| Crystal | Symmetry | System | Functional | Result |
|---|---|---|---|---|
| tetragonal BaF₄Sn | - | 2D slab, number of layers: 2 | SCAN | calculated smallest direct gap 3.776 eV |
| InAgTe$_2$ (100) | P$\bar{4}$2$_1$m | film 14.7 angstroms in thickness | r2SCAN+D3(BJ) | electron affinity 4.23 eV |